Task: estimate the r²SCAN-D4//ωB97X-D3(BJ) result for the homogeneous gas reaction PtCl2(CO)2 + GeH3 → PtCl(CO)2 + GeH3Cl (abstraction route) (remark: the same calculation in ωB97M-V missed its lab check on activation energies; strong spin-orbit coupling is left out).
Answer: activation enthalpy at 298 K (from separated reactants, doublet path) -32.2 kJ/mol

Task: estimate the LAK on r²SCAN geometries result for an O atom (bonded to 3 Ga; 3.66 Å from the defect) at an O vacancy holding one H (charge +1; as H on metal; the missing O was bonded to 3 Ga; nearest metals Ga at 1.7 Å, Ga at 2.7 Å, Ga at 2.8 Å, Ga at 3.1 Å and Ga at 3.4 Å) in amorphous gallium zinc oxide with an atomic Ga:Zn ratio of 5:1 (remark: such values missed their lab check; a learned potential made the glass).
Answer: quadrupole coupling C_Q of ¹⁷O 4.53 MHz

Q: What does LDA on r²SCAN+rVV10 geometries give for the Ir(111)/Pca2_1-Hf0.5Zr0.5O2(111)/Ir(111) junction in short circuit (6 cation planes thick, ordered alloy, fcc Ir strained to fit the film, abrupt single-domain model, polarization counted from cubic fluorite, with 1 O removed for each outermost cation at its top interface, polarized toward the top interface) (remark: not checked against measurements)?
A: The out-of-plane electric field in the film (negative if it opposes the polarization) is -3.7 MV/cm.

Task: estimate the PBEsol on r²SCAN geometries result for Li migration by the vacancy mechanism in Ti2CN (space group I41/amd) (an ordered alloy, on Ti's site, paired with a vacancy of Ti) (remark: not checked against measurements; activation energies built on it missed their lab check).
Answer: migration barrier (in all three dimensions) 3.89 eV and top of the highest hop in which the guest moves (above the lowest guest-vacancy pair) 1.84 eV